First-principles data

[HSE06-D3(BJ)//r2SCAN+rVV10 with a ωB97M-V cluster correction] Si(111) with a monolayer of H (one on each outermost Si atom), etch step (*Si)GeCl3 + H2O(g) → *SiH + GeCl3(OH)(g) (H2O breaking the last Ge-Si back bond), A_cell = 1.15 nm² (remark: r2SCAN+rVV10 missed its lab check on barriers): Ea (from the adsorbed state) = 2.69 eV, transition state energy ETS referenced to the free reactants = 2.47 eV, reverse activation barrier with respect to the adsorbed final state = 2.22 eV
[HSE06-D3(BJ)//r2SCAN+rVV10] silicon (001) with a three-layer germanium overlayer and a clean (2×1) surface, reaction BH3(g) → BH2* + H* (dissociative adsorption) at the two atoms of one dimer (bare Ge and bare Ge), in-plane supercell area 2.36 nm² (remark: r2SCAN+rVV10 missed its lab check on barriers): Ea from the adsorbed state = 0.14 eV, relative energy of the transition state (zero = separated reactants) = -1.28 eV, reverse reaction barrier = 0.14 eV
[RPBE//r2SCAN+rVV10] amorphous SiO2 with 2.1 OSiMe3 and 2.1 OH per nm², etch step (*O)3Si(OH) + HCl(g) → (*O)2SiCl(OH) + *OH (HCl breaking the Si-O back bond), at the Si that starts bonded to O at 1.61, O at 1.61, O at 1.62 and O at 1.65 Å, whose 1.65 Å bond breaks, 1.45 nm² cell (remark: r2SCAN+rVV10 missed its lab check on barriers; one patch of a glass that a learned potential made; one site of one small amorphous model; the reference surface relaxed to a lower form): Ea (from the adsorbed state) = 2.04 eV, transition state energy ETS referenced to the free reactants = 2.35 eV, activation energy of the reverse reaction = 0.23 eV, overall energy barrier (largest rise from any state to a later one) = 2.35 eV
[optB88-vdW//r2SCAN+rVV10] clean (100) surface of TiN, reaction [C6H6N]* + Ru(EtCp)2 → EtCp* + [C6H6N]Ru(EtCp)* (Ru(EtCp)2 = bis(ethylcyclopentadienyl)ruthenium) at a full inhibitor layer of aniline (bound by aniline → C6H6N* + ½ H2; 4.5 per nm²), less one molecule per cell,, in-plane cell area 1.78 nm² (remark: not checked against measurements; a lower path may exist; from a constrained structure, not a true saddle; its electronic state is in doubt): activation barrier relative to the adsorbed state = 5.05 eV
[optB88-vdW//r2SCAN+rVV10] non-crystalline Si3N4 with 4.3 surface NH2 and 4.3 surface NH per square nanometer, reaction N-H* + SiH2(NEt2)2 → N-SiH(NEt2)2* + H2 (SiH2(NEt2)2 = bis(diethylamino)silane), in-plane cell area 2.33 nm² (remark: r2SCAN+rVV10 missed its lab check on barriers; its edge-sharing tetrahedra may be unusually reactive; one patch of a glass that a learned potential made; the slab has a lower form): activation barrier relative to the adsorbed state = 1.59 eV, ΔETS (vs. separated reactants) = 0.47 eV
[RPBE//r2SCAN+rVV10] otherwise clean AlN(11-20), reaction NH2* → NH* + H* (decomposition of an adsorbed fragment; the group's H moves to a surface N atom that is three or more bonds from its site, and its N atom bonds to a surface Al atom that is two bonds from its site) at two bonded surface atoms (Al-NH2 and N-H), A_cell = 1.07 nm² (remark: r2SCAN+rVV10 missed its lab check on barriers): energy barrier = 1.79 eV, reverse barrier height = 0.19 eV
[r2SCAN+rVV10] bare Ru(0001), reaction SiMe3(NHSiMe3) → hmds* + H* (by N-H scission; SiMe3(NHSiMe3) = hexamethyldisilazane), 1.01 nm² cell (remark: this method missed its lab check on barriers): activation barrier relative to the adsorbed state = 0.93 eV, ΔETS (vs. separated reactants) = -0.14 eV
[r2SCAN+rVV10] amorphous HfO2 with 6.7 OH per nm², reaction C5H13O3Si* + H2O → C5H14O3Si + OH* at a full inhibitor layer of trimethoxy(propyl)silane (bound by Si(nPr)(OMe)3 + H* → SiC5H13O2* + CH4O; 2.5 per nm²), 1.19 nm² cell (remark: this method missed its lab check on layers' densities and losses; one patch of a glass that a learned potential made): activation barrier relative to the adsorbed state = 0.88 eV, ΔETS (vs. separated reactants) = 0.15 eV, reaction energy from the separated reactants to the adsorbed products = -0.09 eV, overall energy change of reaction from isolated reactants to isolated products = 0.92 eV, desorption energy of the gaseous by-product = 1.01 eV
[rev-vdW-DF2//r2SCAN+rVV10] Ge(100)-(2×1):H, one H per surface dimer atom, reaction Ge-H* + HfCl4 → Ge-HfCl3* + HCl (ligand exchange on a hydrogen-ended surface), in-plane supercell area 1.28 nm² (remark: not checked against measurements): Ea from the adsorbed state = 1.40 eV, relative energy of the transition state (zero = separated reactants) = 0.94 eV, Eb,rev referenced to the adsorbed products = 0.22 eV, overall activation energy, largest rise from any state to a later one, with desorption included = 1.54 eV
[rev-vdW-DF2//r2SCAN+rVV10] wz-CoO(0001) with 5.7 bridging OH nm⁻², as a model of the native oxide on cobalt, reaction O-H* + Ru(tmm)(CO)3 → O-Ru(CO)3(tmm·H)* (Ru(tmm)(CO)3 = tricarbonyl(trimethylenemethane)ruthenium), in-plane cell area 1.40 nm² (remark: r2SCAN+rVV10 missed its lab check on barriers; the saddle may be that of another motion; this method nearly closes the oxide's gap): activation barrier relative to the adsorbed state = 0.88 eV, ΔETS (vs. separated reactants) = 0.44 eV
[r2SCAN+rVV10] H-covered 4H-SiC(0001), reaction SiH4(g) + H* → SiH3* + H2(g) (exchange with a surface group; the molecule's Si atom gives one of its own H atoms to the leaving group, and takes the surface's) at a surface Si atom, in-plane supercell area 0.98 nm² (remark: not checked against measurements; the saddle covers only part of the step): Ea from the adsorbed state = 2.37 eV, relative energy of the transition state (zero = separated reactants) = 2.24 eV, Eb,rev referenced to the adsorbed products = 0.44 eV, overall activation energy, largest rise from any state to a later one, with desorption included = 2.37 eV
[ωB97M-V//r2SCAN+rVV10] WO3(001) (monoclinic phase, bare surface), etch step CH3Cl(g) → CH3 (on 1 O) + Cl (on 1 W) (CH3Cl breaking its C-Cl bond), 1.08 nm² slab cell (remark: not checked against measurements): Ea from the adsorbed state = 1.95 eV, apparent activation barrier relative to the separated reactants = 1.26 eV, Ea,rev = 1.46 eV, overall barrier (largest rise from any state to a later one) = 1.95 eV
[RPBE//r2SCAN+rVV10] hydroxylated α-Al2O3(0001), with 15.3 bridging OH per nm², reaction O-SiMe3* + NH3 → O-H* + SiMe3(NH2) (inhibitor's displacement; following O-H* + SiMe3(NMe2) → O-SiMe3* + HNMe2; the grafted Si is bonded to one O of the surface), 1.37 nm² cell (remark: not checked against measurements): Ea from the adsorbed state = 2.15 eV, relative energy of the transition state (zero = separated reactants) = 2.08 eV, Eb,rev referenced to the adsorbed products = 2.40 eV
[HSE06-D3(BJ)//r2SCAN+rVV10] clean Ge0.875Sn0.125(001)-(2×1) strained to Ge (−1.9%), reaction PH3(g) → PH2* + H* (dissociative adsorption) at the two atoms of one dimer (bare Ge and bare Ge), in-plane supercell area 2.56 nm² (remark: r2SCAN+rVV10 missed its lab check on barriers; one random arrangement of the alloy): Ea from the adsorbed state = 0.99 eV, relative energy of the transition state (zero = separated reactants) = -0.12 eV, reverse reaction barrier = 1.44 eV